When alpha-ruthenium tetraphosphide(010) surface [P2_1/c, No. 14] (9.3 Å film) is calculated with HSEsol, the EA is 4.62 eV.
We ran HSE on the (10-10) surface of Cs2LiCrBr6 [P-3m1] (12.9 Å film) and found that its EA is 3.38 eV.